Calculated properties

DFT (r2SCAN) predicts that the zirconium niobium oxide ZrNbO₄ (I4₁md) has a log moment slope with log volume of 0.33 and a hydrostatic bulk modulus of 221 GPa.